First-principles data

According to DFT (PBE), chromium vanadate-III has a density of 3.93 g/cm³ and a cohesive energy (E<sub>coh</sub>) of 5.87 eV per atom.